When Ag3CrF6 (P21/c, no. 14) is calculated with r2SCAN, the volume is 13.7 Å³/atom. When LaTiNbO6 (Pna21, no. 33) is calculated with r2SCANh, the volume is 12.5 Å³/atom. When Ca3Al2Si3O12 (Ia-3d) is calculated with r2SCAN, the formation energy is -3.31 eV/atom. Measurements on it find a formation enthalpy of -6646 kJ/mol (298 K). We ran r2SCANh on Ba23SnN8F24 (Cm, no. 8) and found that its net magnetic moment is 0.00 μB/atom.